DFT results

o-HfO₂ (space group Pca2₁, orthorhombic), C replacing O (C_O), substitutional site 4a, first coordination shell 4 × Hf and 3 × O, average site-to-neighbour distance 2.33 Å / G₀W₀@r²SCAN + r²SCAN relaxation energies (remark: an unsure finite-size correction; the host's gap may be too narrow; not converged with the cell's size; not checked against measurements) / transition level above valence band (+6/+4): 2.21 eV
the reaction cod* + O* → cyclo[CCH2CH2CHCHCH2CH2CH]* + OH* on Ru(0001), cod: 1,5-cyclooctadiene / harmonic transition-state theory on optB88-vdW//rev-vdW-DF2 (remark: the same calculation in rev-vdW-DF2 missed its lab check on barriers) / log10 of the forward rate constant in s⁻¹ (200 °C, per site at unit coverages): 0.7 / log10 of the forward rate constant in s⁻¹ (300 °C, per site at unit coverages): 2.9 / log10 of the forward rate constant in s⁻¹ (400 °C, per site at unit coverages): 4.5 / log10 of the backward rate constant in s⁻¹ (300 °C, per site at unit coverages): 5.1
reaction Mo(C6H6)(CO)3* + O* → Mo(CO)3* + cyclo[CH(O)CHCHCHCHCH]* on Mo(110) / harmonic transition-state theory on rev-vdW-DF2 (remark: this method missed its lab check on barriers; only an estimate, as no saddle converged) / log10 of the forward rate constant in s⁻¹ (200 °C, per site at unit coverages): -22.1 / log10 of the forward rate constant in s⁻¹ (300 °C, per site at unit coverages): -15.9 / log10 of the forward rate constant in s⁻¹ (400 °C, per site at unit coverages): -11.6 / log10 of the backward rate constant in s⁻¹ (300 °C, per site at unit coverages): -6.7
gas-phase dissociative ionization e⁻ + SnCl2(NCMe) → SnCl2⁺ + MeCN + 2 e⁻, NCMe: acetonitrile / CCSD(T)//ωB97X-D3(BJ) (remark: not checked against measurements) / thermochemical threshold energy at 0 K: 10.59 eV
iPrOH adsorbed on α-cristobalite SiO2(101) with 2.4 OSiMe3 and 2.4 OH per nm², 0.61 intact molecules per nm² / HSE06-D3//r²SCAN+rVV10 (remark: not checked against measurements; one of several forms of this termination) / adsorption energy (negative if bound): -0.80 eV
the gas-phase dissociation AlBr3(CO) → AlBr3 + CO / B2GP-PLYP-D3(BJ)//ωB97X-D3(BJ) (remark: not checked against measurements) / bond dissociation energy at 0 K: 0.48 eV
oxygen vacancy in low-density amorphous InGaZnO₄ (4.75 g/cm³), independent structural model 3 with 168 atoms / HSE06 + transition-state theory with r²SCAN prefactors (remark: a learned potential made the glass; not checked against measurements) / activation energy of the defect's diffusivity (charge +2, 100 to 400 °C): 1.61 eV / log10 of the diffusivity's Arrhenius prefactor in cm²/s (charge +2, 100 to 400 °C): 0.2
zinc blende AlAs, W interstitial (Wᵢ) / r²SCAN with HSE06 band edges (remark: a lower state may be missing; spin-orbit coupling matters here, and is left out; less sure for a partly filled d or f shell) / transition level above valence band (+2/+1): 0.58 eV / transition level below conduction band (+2/+1): 1.51 eV / transition level above valence band (+1/0): 1.13 eV / transition level below conduction band (+1/0): 0.96 eV